DFT results

monoclinic hafnia (P21/c), N_O-Ta_Hf pair, charge +1, spin 1/2, on the O site with 3 Hf at a mean 2.08 Å, about C1 symmetry, nucleus: Hf with 6 O at 2.05 to 2.24 Å and 1 N at 2.16 Å, 2.16 Å from the atom with the most spin
functional: hybrid DFT (HSE06)
remark: hardly checked against measurements for such a metal; this charge is never the stable one; the isotropic part lacks core polarization
¹⁷⁷Hf A-tensor eigenvalue of smallest magnitude: -16.9 MHz
¹⁷⁷Hf HFC principal value Aii (second largest in magnitude): -19.9 MHz
principal component of A(¹⁷⁷Hf) with the largest absolute value: -21.4 MHz